Simulation summary

Compound; Case; Theory; Remark; q_Mg (IAO, ground state) [e]
a-SiO2/a-InGaZnO4 stack (model 2); "added Mg atom (bonded to 5 O at 1.98 to 2.45 Å; 4.0 Å into the amorphous InGaZnO4 from the interface) at Mg on Ga's site with added H (charge 0; 4.3 Å into the amorphous InGaZnO4 from the interface) in a stack"; DFT-HSE06; one small model of the interface; 1.64